Relaxed structures from a DFT study of the ligand transfer O* + MoF6 → O-MoF5* + F*, which hands F to a top Ti atom (originally bonded to 5 O) on bare rutile TiO2(110)

They can include metastable forms and reference structures, such as a clean host or a free molecule. Learned potentials proposed many of the starting structures, and made any amorphous part.

A slab (F6H12MoO78Ti36), relaxed in r2SCAN+rVV10 with the first 54 atoms held:
133
Lattice="10.9719 0 0 3.3121 10.4601 0 0 0 27.5" pbc="T T F"
H 0.693 0.504 6
H 3.074 2.247 6
H 5.455 3.991 6
H 7.835 5.734 6
H 10.216 7.477 6
H 12.597 9.221 6
H 6.201 1.511 6.433
O 2.484 1.582 6.391
O 4.865 3.325 6.391
H 8.581 3.255 6.433
H 10.962 4.998 6.433
O 7.245 5.068 6.391
H 2.371 6.741 6.433
O 9.626 6.812 6.391
H 4.751 8.485 6.433
O 12.007 8.555 6.391
H 7.132 10.228 6.433
O 3.415 10.299 6.391
O 6.676 0.872 7.001
O 9.057 2.615 7.001
O 11.438 4.358 7.001
O 2.846 6.102 7.001
O 5.227 7.845 7.001
O 7.608 9.588 7.001
Ti 0 0 8.27
Ti 5.486 0 8.27
O 9.032 0.152 8.27
O 4.321 1.591 8.27
Ti 2.381 1.743 8.27
Ti 7.867 1.743 8.27
O 11.413 1.895 8.27
O 6.701 3.335 8.27
Ti 4.761 3.487 8.27
Ti 10.247 3.487 8.27
O 2.821 3.639 8.27
O 9.082 5.078 8.27
Ti 1.656 5.23 8.27
Ti 7.142 5.23 8.27
O 5.202 5.382 8.27
O 11.463 6.821 8.27
Ti 4.037 6.973 8.27
Ti 9.523 6.973 8.27
O 7.583 7.125 8.27
O 2.871 8.565 8.27
Ti 6.417 8.717 8.27
Ti 11.903 8.717 8.27
O 9.963 8.869 8.27
O 5.252 10.308 8.27
O 6.676 0.872 9.538
O 9.057 2.615 9.538
O 11.438 4.358 9.538
O 2.846 6.102 9.538
O 5.227 7.845 9.538
O 7.608 9.588 9.538
O 2.409 1.721 10.312
O 4.775 3.459 10.297
O 7.166 5.214 10.293
O 9.545 6.96 10.303
O 11.927 8.701 10.293
O 3.351 10.45 10.296
Ti 5.981 4.259 11.417
Ti 13.197 9.544 11.417
O 8.65 0.702 11.529
O 11.011 2.442 11.535
O 2.433 4.194 11.536
O 4.803 5.921 11.53
Ti 8.382 6.034 11.469
O 7.193 7.662 11.547
Ti 10.781 7.789 11.468
O 9.579 9.409 11.547
Ti 1.314 0.85 11.576
O 4.761 1.016 11.578
Ti 3.57 2.505 11.578
Ti 9.112 2.54 11.564
O 7.133 2.762 11.553
O 9.504 4.511 11.553
Ti 2.915 6.038 11.565
O 11.885 6.256 11.553
O 3.297 7.988 11.554
O 5.678 9.722 11.578
Ti 6.714 0.82 11.69
Ti 11.477 4.318 11.685
Ti 5.279 7.802 11.69
Ti 7.662 9.53 11.683
O 2.401 1.731 12.844
O 4.788 3.496 12.83
O 7.153 5.223 12.835
O 9.536 6.968 12.838
O 11.919 8.714 12.835
O 3.309 10.449 12.829
O 6.726 0.84 13.535
O 9.084 2.594 13.506
O 11.464 4.333 13.525
O 2.87 6.078 13.507
O 5.254 7.796 13.536
O 7.65 9.543 13.534
Ti 4.774 3.464 14.622
Ti 7.156 5.211 14.625
Ti 9.559 6.937 14.635
Ti 11.929 8.706 14.625
Ti 3.342 10.45 14.621
Ti 10.156 3.375 14.822
Ti 1.801 5.291 14.824
O 4.352 1.625 14.906
O 11.434 1.853 14.923
O 6.694 3.349 14.936
O 2.867 3.615 14.924
O 9.103 5.079 14.906
O 11.467 6.811 14.905
O 2.872 8.585 14.936
O 5.222 10.297 14.906
O 9.075 0.088 14.959
Ti 7.844 1.694 15.019
O 5.262 5.33 14.96
Ti 4.102 6.989 15.019
O 7.647 7.056 14.976
Ti 6.459 8.697 15.012
O 10.022 8.795 14.975
Ti 8.814 10.423 15.012
Ti 2.41 1.715 15.121
O 9.084 2.606 16.028
O 2.859 6.081 16.028
O 6.684 0.844 16.091
O 5.263 7.838 16.091
O 7.615 9.591 16.08
O 11.444 4.363 16.195
F 2.406 1.721 16.872
F 9.438 4.937 17.813
F 11.499 6.447 17.812
Mo 11.255 4.619 18.012
F 10.917 2.84 18.295
F 2.081 4.4 18.293
F 11.049 4.907 19.826
